compound	space group	method	bulk modulus [GPa]	observed
Y2SiO5	C2/c	DFT (r2SCAN)	132	Y2SiO5 (X2, C2/c): bulk modulus = 108 GPa (ceramic)